Calculated properties

- gallium(III) nitride, (As_N–Mn_Ga) defect complex, charge +1, spin 3/2, about Cs symmetry, nucleus: Ga with 4 N at 1.94 to 1.99 Å, 3.19 Å from the atom with the most spin, mean of 2 alike: r2SCAN on HSE06 geometries ⁶⁹Ga quadrupole coupling constant 11.5 MHz, net unpaired spin inside the atomic Voronoi polyhedron 0.004 electrons